* adsorbate-free Ru (0001) facet, surface Ru atom (bonded to 9 Ru, and to N of the adsorbate; 0.1 Å above the adsorbate-free surface's top heavy atom; one of 2 alike) beside the adsorbed product of the step Ti(NMe2)4 → Ti(NMe2)3* + NMe2*, at a coverage of 0.99/nm²: r²SCAN ΔSCF on r²SCAN+rVV10 geometries (remark: its lab check passed, but had no case like this; the product may have lower forms) Fermi-referenced Ru 3d5/2 XPS binding energy calibrated to a single measured peak 279.75 eV, Ru 3d5/2 CLS relative to the substrate component -0.24 eV, initial-state contribution to the Ru 3d5/2 core-level shift relative to the substrate peak -0.19 eV, final-state contribution to the Ru 3d5/2 core-level shift relative to the substrate peak -0.05 eV
* clean (110) surface of RuAl, surface Ru atom (bonded to 6 Al and 4 Ru, and to Xe of the adsorbate; level with the adsorbate-free surface's top heavy atom) beside reacted XeF2 (split into Xe (on Ru), F (on Al) and F (on Al and Ru)), at a coverage of 1.00/nm²: PBEsol ΔSCF on r²SCAN+rVV10 geometries (remark: its lab check passed, but had no case like this; its calibration, in a metal, may not carry over; other products may be lower) Fermi-referenced Ru 3d5/2 XPS binding energy calibrated to a single measured peak 278.62 eV